Crystal	Symmetry	Method	Result
C8H6N3NaO2	C2/c	r²SCAN+rVV10	mean Bader charge (Na) 0.90 e; mean Bader charge (C) 0.36 e; mean Bader charge (O) -1.32 e; mean Bader charge (N) -0.53 e; mean Bader charge (H) 0.08 e
ZrTi<sub>12</sub>Sn<sub>3</sub> intermetallic	Pmmm, orthorhombic	DFT-r2SCAN	mean Bader charge (Zr) -0.29 e; mean Bader charge (Ti) 0.48 e; mean Bader charge (Sn) -1.81 e
RbP (rubidium monophosphide)	Pnma, orthorhombic	r²SCAN+rVV10	mean Bader charge (Rb) 0.72 e; mean Bader charge (P) -0.72 e
Y<sub>2</sub>NiIr<sub>3</sub>P<sub>4</sub> (yttrium nickel iridium phosphide)	P-4m2, tetragonal	DFT-r2SCAN	mean Bader charge (Y) 1.79 e; mean Bader charge (Ni) 0.06 e; mean Bader charge (Ir) -0.80 e; mean Bader charge (P) -0.31 e